Computed values

compound & symmetry & method & vibrational contribution to the free energy at 50 K [meV atom⁻¹] & vibrational contribution to the free energy at 100 K [meV atom⁻¹] & vibrational contribution to the free energy at 200 K [meV atom⁻¹] & vibrational contribution to the free energy at 298 K [meV atom⁻¹] & vibrational contribution to the free energy at 600 K [meV atom⁻¹] & vibrational contribution to the free energy at 1000 K [meV atom⁻¹] \\
\hline
LiBaZr2F11 & I4/m & r2SCAN & 53 & 51 & 40 & 20 & -80 & -269 \\
SrPbGeO₄ & P2₁2₁2₁ & r2SCAN & 56 & 53 & 39 & 16 & -92 & -291 \\
YPt2In & P63/mmc & r2SCAN & 20 & 13 & -14 & -52 & -216 & -492 \\
Ca₆Te₅ & C2/m & r²SCAN+rVV10 & 22 & 17 & -9 & -45 & -201 & -469 \\
AlCrMoO₆ & P4₂nm & r²SCAN+U & 80 & 79 & 74 & 63 & -4 & -148 \\
HfTaVO6 & P42nm & r²SCAN+U & 67 & 66 & 57 & 41 & -44 & -212 \\
Ga7AlP8 & F-43m & r2SCAN & 48 & 46 & 33 & 12 & -94 & -291 \\
Sr₂PdHfO₆ & P2₁/c & r2SCAN & 59 & 57 & 46 & 26 & -70 & -255 \\